Calculated properties

[r²SCAN+rVV10] F₁₀NbSb(010) slab (space group P1̄, #2): E_vac − E_VBM = 10.83 eV
[PBEsol] PbTa2O6 (space group Pnma), (101) surface: E_vac − E_VBM = 5.59 eV